r²SCAN ΔSCF run on TiN(001)/a-Al2O3/TiN(001) stack, Al atom (bonded to 5 O at 1.76 to 2.13 Å; 4.0 Å into the amorphous Al2O3 from the electrode's outer plane) in a stack (remark: atoms' shifts narrowly missed their lab check; one small model of the interface; the stack has a lower, rebuilt form; the oxide's binding energies are probably too high) finished: core-level Al 2p binding energy (from the Fermi level, calibrated to one measured line) = 76.04 eV
LAK ΔSCF on r²SCAN geometries run on W(110)/a-Al2O3/W(110), Al atom (bonded to 3 O at 1.81 to 2.02 Å and 1 W at 2.69 Å; 2.6 Å into the amorphous Al2O3 from the electrode's outer plane) in a stack (remark: atoms' shifts narrowly missed their lab check; one small model of the interface; the stack has a lower, rebuilt form; the oxide's binding energies are probably too high) finished: core-level Al 2p binding energy (from the Fermi level, calibrated to one measured line) = 73.85 eV